Computed values

formula; space group; method; mass per unit volume [g/cm³]; average nearest-neighbor distance ⟨d_NN⟩ [Å]; unit-cell edge length a [Å]; average distance from the Pb site to its 4 nearest neighbors [Å]
BePb3S4; P-43m, no. 215; r²SCAN; 5.462; 2.427; 6.133; 2.855